Calculated properties

Within DFT (r2SCAN), V3Ir4Zn (P4/mmm) is found to have a N_3d(E_F) of V in states/(eV·V atom) of 0.94, a N_5d(E_F) of Ir in states/(eV·Ir atom) of 0.39 and a N_3d(E_F) of Zn in states/(eV·Zn atom) of 0.013.

Ca8As5Br (I-4) was studied in hybrid DFT (HSE06), where its theoretical direct gap E_g^dir equals 2.12 eV and its theoretical energy gap including spin-orbit interaction equals 2.05 eV.

Ca2NiAsO6 (P21/m) was studied in r²SCAN+U, where its number of electrons in occupied 2p states per O atom equals 5.1 and its oxygen 2p band centre (filled states only, valence band top at zero) equals -2.23 eV.

Within DFT (r2SCAN), SrCaCu (Cmcm) is found to have an incompressibility of 22 GPa.

Within r²SCAN+rVV10, C₁₂H₁₆Cl₄N₂Pd (C2/m) is found to have a theoretical direct gap E_g^dir of 2.14 eV.

IrPtAl₂ (Cmmm) was studied in DFT (r2SCAN), where its incompressibility equals 229 GPa.

Within r²SCAN + spin-orbit coupling, BaSr₂TeO₆ (P2₁/c) is found to have a spin splitting ΔE_VB of 0.00 meV, a valence-band linear Rashba/Dresselhaus spin-splitting coefficient of 0.00 eV Å, an energy separation of the spin-split conduction bands of 0.00 meV and a conduction-band spin-splitting coefficient α of 0.00 eV Å.

Mg8Ga2Al (Immm) was studied in DFT (r2SCAN), where its incompressibility equals 47 GPa.

Within DFT (r2SCAN), Na₄Pm₃PuS₈ (R-3m) is found to have a μ_net without 4f moments of 5 μB per formula unit and a magnetic polarization J with 4f moments omitted of 0.15 T.

Within DFT (r2SCAN), BaNi2As4 (I4/mmm) is found to have a spectral position of the reflectivity minimum of 450 nm and a dip reflectance of 36 %.

Within r²SCAN+U, K₂UPuO₆ (Fm-3m) is found to have a volume magnetization μ_0M of 0.29 T.

Within r²SCAN+rVV10, UAsTe (P4/nmm) is found to have an interband contribution to ε_2 at 0.5 eV of 26, an interband contribution to ε_2 at 0.75 eV of 21, an interband contribution to ε_2 at 1 eV of 25, an interband contribution to ε_2 at 1.25 eV of 15, an interband contribution to ε_2 at 1.5 eV of 9.7 and an interband contribution to ε_2 at 2 eV of 7.2.